DFT results

Calculations on Rh(acac)3* → Rh(acac)2* + acac* on B-precovered Rh(211) (11.2 B/nm²) (1.78 nm² cell, acac: acetylacetonate) with harmonic transition-state theory on r2SCAN+rVV10//rev-vdW-DF2 (remark: the same calculation in rev-vdW-DF2 missed its lab check on clean surfaces' barriers; the energy of spin polarization is rev-vdW-DF2's; DFT didn't follow the whole path; the slab's lower magnetic state isn't used; may be too fast, as any rise to the separated fragments isn't counted) yield a log10 of the reaction probability per collision from the gas (300 °C) of 0.0. With harmonic transition-state theory on RPBE//rev-vdW-DF2, we obtain for Ir(CH2CHCH2)3* → Ir(CH2CHCH2)2* + CH2CHCH2* on Ir(111) with 1.9 CH2CHCH2/nm² preadsorbed (1.61 nm² cell) (remark: any barrier to entering the layer is left out; may be too fast, as any rise to the separated fragments isn't counted) a log10 of the reaction probability per collision from the gas (300 °C, if the layer doesn't block it) of -17.7.